compound, symmetry, method, bulk modulus K [GPa]
TiNb4Mo3, P4mm, DFT (r2SCAN), 195